Simulation summary

When Ag₂Au₅Mn (I4/mmm) is calculated with hybrid DFT (HSE06), the calculated electronic band gap is 0.00 eV.